DFT results

At the WC level, VZn3 in Pm-3m (-1.5% biaxial strain in the (001) plane) shows a lowest optical phonon at the zone centre (negative if imaginary) of 168.2 cm⁻¹. According to MACE-MPA-0 (machine-learned potential), Nb2Ti2CN in Pm has a shear modulus (Hill average) of 89.89 GPa, a Young's modulus (Hill average) of 236.8 GPa, a Poisson's ratio (Hill average) of 0.317, a longitudinal speed of sound in a polycrystal of 7.235 km/s, a transverse speed of sound in a polycrystal of 3.742 km/s and an elastic Debye temperature of 526.9 K. According to PET-OMat-S (machine-learned potential), orthorhombic PbSnSSe in Pmm2 (-1.5% biaxial strain parallel to (001)) has a volume of 27.8 Å³/atom. At the PBE+U level, tetragonal magnesium metatitanate in I4/mcm (remark: doubtful) shows an electron effective mass of 0.95 m_e. At the HSE06 hybrid DFT level, rhombohedral KTaS₃ in R3m (2 GPa) shows a calculated smallest direct gap of 2.174 eV. According to PBE+D3(BJ), monoclinic ordered Sn₀.₅Ge₀.₅Se₂ in P2/m (+1% strain applied along the [001] axis) has a calculated band gap of 0.00 eV. At the vdW-DF-C09 level, hcp aluminum shows a calculated band gap of 0.00 eV. In experiments on Al (phase not stated), the band gap is 0 eV (a metal, no gap). At the GFN1-xTB (tight binding) level, orthorhombic WMo₂VS₈ in Pmm2 (+4.5% biaxial strain parallel to (001)) shows a volume of 18.1 Å³/atom.